Computed values

A freestanding sheet of PdTeI2 (P21/m, no. 11) (2L) was studied in optB88-vdW, where its ionization potential (IP) equals 5.66 eV.
A (010) thin film of AgPtY (~14 Å thick, indexed on the ordered crystal's axes, outermost Y replaced by Lu) was studied in DFT (PBEsol), where its DOS within ~0.2 eV of E_F equals 0.421 states/eV per atom.
the (100) IrCuS2 surface (P2/m, no. 10) (slab thickness = 17.7 Å) was studied in MVS, where its calculated band gap E_g equals 0.97 eV.
Within SOGGA, PtNi2Co8 (C2/m, no. 12) (remark: doubtful: it includes the strain energy of another functional's geometry) is found to have a heat of formation of 0.01 eV per atom.
Pt substituting for Ru (Pt_Ru) in RuLaBa2O6 (R-3, no. 148) (1-in-4 replacement) was studied in hybrid DFT (HSE06) (remark: not the ground state), where its calculated largest gap near E_F equals 1.449 eV, its calculated energy separation between the highest filled and lowest empty states equals 0.890 eV, its M_tot per cell equals 8 μ_B and its maximum local spin moment equals 2.188 μ_B.
A neutral vacant N site (Va_N) (site 2 of 3) in Hf2Ti3C2N3 (Imm2, no. 44) (50-atom host supercell) was studied in hybrid DFT (HSE06), where its DOS within ~0.4 eV of E_F equals 0.265 states/eV per atom.
A neutral Sc vacancy (site 3 of 3) in Sc5BiTe4 (Immm) (30-atom cell, from the pure elements) was studied in DFT (PBEsol), where its E_form equals 0.18 eV.
the (100) SrO3 surface (Aea2, no. 41) (slab thickness = 8.8 Å) was studied in r2SCAN+D3(BJ), where its ionization potential (IP) equals 4.26 eV.